Computed values

cubic Ca₃CTe (Pm3̄m), I substitutional on Te (I_Te), 1 in 7; PBE; a-axis length: 5.040 angstrom; average distance from the impurity site to the 12 nearest atoms: 3.638 angstrom; change in cell volume per atom: 0.444 %